Simulation summary

Q: What does one-shot HSE06 on r2SCAN+rVV10 orbitals and geometries give for a free-standing (110) slab of monoclinic (P21/c) Hf0.5Zr0.5O2 with 8 cation layers (Hf/Zr alternating plane by plane, after adsorption of 3 NH3 per side per 38 Å² cell) (remark: not checked against measurements)?
A: The γ_surf (mean of both faces, relative to the crystal and free NH3 at 0 K) is 0.34 J/m^2, the ΔE vs. bulk m-phase (P21/c) and free NH3 at 0 K is 102.1 meV per cation, the bulk energy of the parent phase with respect to monoclinic P21/c bulk is 0.1 meV per cation and the [E(slab + n NH3) − E(bare slab) − n E(NH3)]/n is -0.875 eV.

Q: What does r2SCAN+rVV10 give for Ti-doped monoclinic HfO2 (P21/c) with 6.25% of cation sites substituted (polar-phase (111) in-plane lattice, ε_∥ = -2%, this phase in its lowest-energy epitaxial orientation, single quasirandom Hf30Ti2O64 supercell) (remark: the monoclinic phase is strongly distorted)?
A: The average Bader charge of Hf is 2.73 e.

Task: estimate the DFT (PBEsol) result for polar o-ZrO2 with 6.25% of the cations replaced by Na and 4.69% of the O sites left vacant as compensation (zero stress, one Zr30Na2O61 special quasirandom structure (SQS)) (remark: not checked against measurements).
Answer: B_VRH 186 GPa and Hill-averaged shear modulus 83 GPa

Task: estimate the rev-vdW-DF2 result for atomic hydrogen on Rh(211) at a preadsorbed hfac coverage of 1.7 nm⁻² (1.78 nm² cell, hfac: hexafluoroacetylacetonate) (remark: the layer has a lower arrangement that the search missed; the search may have missed a lower arrangement of the layer).
Answer: shortest adsorbate-to-substrate H–Rh bond distance 1.76 Å

Task: estimate the r2SCAN meta-GGA result for N on Se's site next to O on Se's site in 2H-WSe2 (P63/mmc) (2H polytype, at the measured lattice, charge -1, C3v symmetry, local vibrational mode: the highest of 5, shared by the defect's N and O).
Answer: harmonic ¹⁴N → ¹⁵N isotope shift for the defect N atom -13.8 cm⁻¹ and ν_harm(¹⁸O) − ν_harm(¹⁶O) for isotopic substitution of the defect O -14.7 cm⁻¹

Q: What does r2SCAN meta-GGA give for orthorhombic platinum silicide (PtSi) (No. 62) (structure type MnP, lattice parameters b < a < c, [100] tensile test under uniaxial stress conditions) (remark: in r2SCAN the structure is unstable, or nearly so, even before it's strained)?
A: The [010] lateral strain at a longitudinal tensile strain of 12.5% is -4.8 %, the [010] lateral strain at a longitudinal tensile strain of 13.8% is -5.2 % and the [010] lateral strain at a longitudinal tensile strain of 15% is -5.6 %.

Q: What does rev-vdW-DF2 give for the reaction TiF4(g) + Si3H8(g) → TiSi2(s) + SiF4(g) + 4 H2(g) (remark: this method missed its lab check, putting depositions too far uphill)?
A: The reaction energy (electronic) is -1.69 eV, the Gibbs free energy change at 200 °C for gaseous reactants and products each at 1 bar is -2.98 eV, the Gibbs free energy change at 300 °C for gaseous reactants and products each at 1 bar is -3.22 eV and the Gibbs free energy change at 400 °C for gaseous reactants and products each at 1 bar is -3.47 eV.

Task: estimate the HSE06 on r2SCAN geometries result for a Zn atom (bonded to 4 O; 3.25 Å from the defect) at interstitial H (charge +1; as a hydroxyl; nearest metals Zn at 2.6 Å, In at 2.6 Å, In at 2.7 Å, In at 2.7 Å and In at 2.8 Å) in amorphous In-Ga-Zn oxide (In:Ga:Zn = 5:1:3) (remark: such values missed their lab check; a learned potential made the glass).
Answer: electric quadrupole interaction constant C_Q(⁶⁷Zn) -18.6 MHz

Q: What does HSEsol give for the yttrium-lanthanum pair (Y_Hf–La_Hf) in tetragonal HfO4Si (No. 141) (charge-state-specific ground-state geometry) (remark: the supercell may bias an open shell's anisotropy; not checked against measurements)?
A: The dE_f/dε_∥ ((001) biaxial strain, tension positive, charge state -1, E_F = E_VBM) is -479 meV/%, the strain derivative of the defect formation energy for uniaxial stress along [100] (tensile strain positive), charge state -1, E_F at the VBM, minimum over defect orientations is -246 meV/% and the maximum strain derivative of the defect formation energy over orientations, uniaxial tension along [100], charge state -1, Fermi level at the VBM is -206 meV/%.

Q: What does ωB97X-D3(BJ) give for an intermediate of the gas-phase ligand exchange Ti(CH3)CpCl2 + Al(CH3)3 → Ti(CH3)2CpCl + Al(CH3)2Cl (spin multiplicity 1, containing both the breaking and the forming bonds)?
A: The r(Ti–Cl) of the scissile bond is 2.49 Å, the Ti-Cl MBO (bond broken on reaction) is 0.63, the r(Al–C) of the scissile bond is 2.05 Å, the Al-C MBO (bond broken on reaction) is 0.64, the Ti-C bond distance (bond that forms during the reaction) is 2.44 Å and the MBO(Ti–C) for the bond formed during the reaction is 0.57.

Task: estimate the HSE06-D3//r2SCAN+rVV10 result for dicobalt hexacarbonyl tert-butylacetylene adsorbed on amorphous HfO2 with 6.7 F per nm² (molecularly adsorbed at 0.84 per nm²) (remark: not checked against measurements; one small patch, and a learned potential made the glass; the surface is metastable, as it has a lower form).
Answer: adsorption energy (negative if bound) -1.56 eV

Q: What does r2SCAN meta-GGA give for germanium incorporated on the zinc sublattice (Ge_Zn) in zinc-blende SZn (No. 216) (charge +2, atom: S with 1 Ge at 2.26 Å and 3 Zn at 2.46 Å, 2.3 Å from the defect)?
A: The ground-state partial charge on sulfur from Bader analysis is -0.85 e and the Bader charge difference Δq of S (defective minus pristine crystal) is 0.10 e.

Q: What does ωB97M-V//ωB97X-D3(BJ) give for an intermediate of the gas-phase ligand exchange Hf(CH3O)2(CH3)2 + Al(CH3)3 → Hf(CH3O)(CH3)3 + Al(CH3O)(CH3)2 (singlet, with both the old and the new bonds) (remark: not checked against measurements)?
A: The ΔH(298 K) relative to separated reactants is -108.7 kJ/mol.

Task: estimate the HSE06 hybrid DFT result for the sulfur-carbon pair (S_O–C_O) in β-Ga2O3 (charge +1, spin 1/2, on the O site with 3 Ga at a mean 1.91 Å and the O site with 3 Ga at a mean 1.91 Å, about C1 symmetry, nucleus: Ga with 3 O at 1.82 to 1.88 Å and 1 C at 1.94 Å, 1.94 Å from the atom with the most spin) (remark: this charge is never the stable one; the isotropic part lacks core polarization).
Answer: ⁶⁹Ga isotropic hyperfine coupling -46.8 MHz and anisotropic part (A∥ − a_iso)/2 of the ⁶⁹Ga hyperfine interaction 7.08 MHz

Task: estimate the r2SCAN meta-GGA result for an O atom (bonded to 2 In and 1 Ga; 2.76 Å from the defect) at an O vacancy (charge 0; the missing O was bonded to 1 In and 2 Ga; nearest metals Ga at 1.7 Å, In at 1.8 Å, Ga at 2.4 Å, Ga at 3.4 Å and Ga at 3.4 Å) in a-InGaO (In:Ga = 1:2) (remark: not checked against measurements; a learned potential made the glass; it may ionize in a larger cell; with the core hole its sign may differ).
Answer: initial-state O 1s core-level binding energy shift relative to the O average in the defect-free film -0.71 eV and defect-induced initial-state shift in the O 1s binding energy of the same atom -0.20 eV

Task: estimate the PBE0-D3(BJ)/SMD//B3LYP-D4 result for the aqueous cleavage of the Si-P bond of SiH2(OH)-PH2 (a cluster model of phosphorus-doped silicon) by water (helped by NH3) (3 additional explicit water molecules, 1 M etchant, associative mechanism) (remark: this method missed its lab check).
Answer: Gibbs free energy of the reactant complex relative to the separated reactants at 25 °C 9.3 kJ/mol, first transition-state free energy with respect to infinitely separated reactants (silicon–oxygen bond formation and hydrogen transfer, 25 °C) 44.0 kJ/mol, ΔG of the first intermediate (adduct) vs. separated reactants at 25 °C 34.3 kJ/mol, ΔG of TS2 vs. separated reactants (Si–P cleavage, 25 °C) 41.7 kJ/mol, G(INT2) − G(separated reactants) at 25 °C (bond broken, new group on the center) 9.2 kJ/mol and ΔG‡ for H transfer via TS3 measured from the separated reactants at 25 °C 14.1 kJ/mol